Calculated properties

RuAl2 (space group Fddd), Hg substituting for Al, 1 in 16 by DFT (r2SCAN) -> substitution energy E_sub 2.96 eV
In₂Ga₃AlN₆ (space group P3m1), C_N (site 2 of 6), 1 in 18 by MACE-MPA-0 (machine-learned potential) -> substitution energy E_sub 2.91 eV
CeIr2 (space group Fd-3m), Fe substituting for Ir, 1 in 16 by DFT (PBE) -> substitution energy E_sub 0.78 eV
HfVSi (space group P4/nmm), Ge substituting for Si, 1 in 8 by SevenNet-0 (machine-learned potential) -> substitution energy E_sub 0.23 eV
V₂N₃ (space group P3̄m1), Ni_V, 1 in 14 by DFT (PBEsol) -> substitution energy E_sub 3.33 eV
211 MAX phase vanadium aluminium carbide, Hg_Al, 1 in 8 by optB88-vdW (remark: doubtful: it includes the strain energy of another functional's geometry) -> substitution energy E_sub 1.26 eV
rock-salt zirconium mononitride, Mo_Zr, 1 in 16 by MACE-MPA-0 (machine-learned potential) -> substitution energy E_sub 2.87 eV
ScZnAlO₄ (space group R3m), In_Zn, under -3% of biaxial strain in the (0001) plane (on the ordered crystal's own axes), 1 in 4 by DFT (PBEsol) -> substitution energy E_sub 2.00 eV
Hf₃ZrS₅Se₃ (space group Pm), I_S (site 3 of 5), 1 in 10 by MACE-MPA-0+D3(BJ) (machine-learned potential) -> substitution energy E_sub 0.51 eV
Zr₂IrAuSn₂ (space group R3m), Ru_Ir, 1 in 4 by r2SCAN+rVV10 -> substitution energy E_sub 1.51 eV
NbWS₂Se₂ (space group P3m1), Fe_Nb, 1 in 4 by PET-OMat-S (machine-learned potential) (remark: doubtful: it includes the strain energy of another functional's geometry) -> substitution energy E_sub 1.60 eV
NbWS₄ (space group P6̄m2), Sb_S (next to 3 W), 1 in 16 by PBE+D3(BJ) -> substitution energy E_sub 2.48 eV
CdAs2 (space group I4122), Ag substituting for Cd, 1 in 8 by PBE+D3(BJ) (remark: doubtful: it includes the strain energy of another functional's geometry) -> substitution energy E_sub 1.06 eV
cubic Laves phase Au₂Pb, Al_Pb, 1 in 8 by PET-MAD-S 1.6 (machine-learned potential) -> substitution energy E_sub 0.84 eV
Sn₃GeO₈ (space group Cmmm), In_Sn (site 2 of 2), 1 in 6 by MACE-MPA-0 (machine-learned potential) -> substitution energy E_sub 1.36 eV
NbAsO5 (space group P4/nmm), Ge substituting for As, 1 in 4 by DFT (r2SCAN) -> substitution energy E_sub 0.84 eV